DFT results

We ran r²SCAN+D3 on LiH in No. 225 and found that its C33 is 94.1 GPa, its C44 is 54.3 GPa and its C66 is 54.3 GPa. Measurements on it find a C44 of 46.04 GPa (single crystal, 298 K, natural Li isotopes, adiabatic).

We ran rVV10 on Bi₂MnTe₄ in No. 166 and found that its C33 is 44.9 GPa, its C44 is 21.6 GPa and its C66 is 19.2 GPa.

We ran r²SCAN0 on scheelite-type CaMoO₄ and found that its C33 is 138 GPa, its C44 is 39.2 GPa and its C66 is 49.2 GPa. In the lab, it shows a C33 of 126 GPa (single crystal, 293 K), a C44 of 36.9 GPa (single crystal, 293 K) and a C66 of 45.1 GPa (tetragonal, single crystal, 298 K).

We ran optB86b-vdW on B2 CsBr and found that its C33 is 32.3 GPa, its C44 is 10.1 GPa and its C66 is 10.1 GPa. In experiments on it, the C44 is 7.5 GPa (single crystal, 293 K, ultrasonic).

When rock-salt BaS is calculated with PBE0, the C33 is 96.4 GPa, the C44 is 19.7 GPa and the C66 is 19.7 GPa.

When half-Heusler ErPdBi is calculated with optB88-vdW, the C33 is 130 GPa, the C44 is 39.2 GPa and the C66 is 39.2 GPa.

When cubic BaSnO₃ is calculated with revPBE, the C33 is 232 GPa, the C44 is 86.6 GPa and the C66 is 86.6 GPa.

When eulytine-type Bi₄Ge₃O₁₂ is calculated with LAK, the C33 is 122 GPa, the C44 is 40.7 GPa and the C66 is 40.7 GPa. Experiment gives it a C44 of 43.6 GPa (single crystal, 298 K).

We ran SCAN on rock-salt SrSe in Fm-3m and found that its C33 is 111 GPa, its C44 is 23.3 GPa and its C66 is 23.3 GPa.

We ran vdW-DF-cx on AlB2-type MgB2 in P6/mmm and found that its C33 is 260 GPa, its C44 is 73.3 GPa and its C66 is 182 GPa.

We ran AM05 on orthorhombic perovskite NaOsO₃ and found that its C33 is 264 GPa, its C44 is 68.5 GPa and its C66 is 72.6 GPa.

When Bi₂Ga₄O₉ in No. 55 is calculated with PBE+D3, the C33 is 198 GPa, the C44 is 61.0 GPa and the C66 is 69.1 GPa.